First-principles data

trigonal ordered Mg0.5Cd0.5Be2Te3 (space group P3, no. 143)
functional: optPBE-vdW
average electron effective mass: 0.64 m_e

FrTl2NbS4 (space group I-42m)
functional: r²SCAN+D3(BJ)-ATM
remark: doubtful
average electron effective mass: 1.29 m_e

orthorhombic CdBa2Sb2 (space group Cmc21, no. 36)
functional: PBEsol+D3(BJ)
average electron effective mass: 0.29 m_e

monoclinic IrCdRbBr4Cl2 (space group C2, no. 5)
functional: DFT-PBEsol
average electron effective mass: 2.41 m_e

tetragonal AgSrSeCl (space group P4/nmm, no. 129)
functional: MGGAC
average electron effective mass: 0.33 m_e

monoclinic Ca4Sr2TeSe5 (space group C2/m, no. 12)
functional: DFT-PBEsol
remark: doubtful: it relaxed to a cell whose proportions differ from the given one's by over 8%
average electron effective mass: 0.37 m_e

trigonal PbRaSO6 (space group P312, no. 149)
functional: DFT-r2SCAN
average electron effective mass: 0.43 m_e

RbAuSe (space group Cmcm), on the lattice of CsAuSe
functional: DFT-r2SCAN
average electron effective mass: 0.81 m_e